cubic MgTiNiRh in F4̄3m was studied in DFT (r2SCAN) (remark: metallic, and in good metals electrons carry most of the heat), where its longitudinal sound speed equals 5.20 km/s, its transverse sound speed equals 1.92 km/s, its mean sound speed equals 2.18 km/s, its Debye temperature equals 269 K and its minimum lattice thermal conductivity equals 0.87 W/(m K).